Simulation summary

compound; symmetry; system; theory; remark; theoretical largest spacing between adjacent energy levels near the Fermi level [eV]; theoretical HOMO-LUMO gap [eV]; total magnetization of the cell [Bohr magnetons]; largest on-site spin moment [Bohr magnetons]
Cd3Hg3S4Se2; P3m1; neutral Cd vacancy (next to 3 S and 1 Se), 36-atom cell; r²SCANh; doubtful: a hybrid seldom loses a moment, so this one has probably kept a false state from its start; 0.426; 0.000; 0.000; 0.108